First-principles data

Formula, Space group, Functional, E_f [eV per atom]
Sc3OsPt2Sn3, P-62m, r²SCAN, -0.89
ThRhSn, P-62m, r²SCAN, -0.98
CaLaNi3, Aem2, r²SCAN, -0.21
NaLaGe, Pnma, r²SCAN, -0.58